Computed values

HSEsol gives scheelite WCaO4 a theoretical smallest direct band-gap energy E_g,dir of 5.78 eV.